First-principles data

Formula  Space group  Functional  Remark  Shear modulus (Hill average) [GPa]  Young's modulus (Hill average) [GPa]  Elastic constant C11 [GPa]  Elastic constant C12 [GPa]  Elastic constant C13 [GPa]  Elastic constant C33 [GPa]
ZrSc2In2  I4/mmm  SevenNet-l3i5 (machine-learned potential)  doubtful: the cell is unstable against strain in DFT  8.26  23.64  82.28  37.72  45.21  97.20
Ba2PI  R-3m  PET-OMat-S (machine-learned potential)  -  12.90  32.75  44.48  12.26  16.47  34.04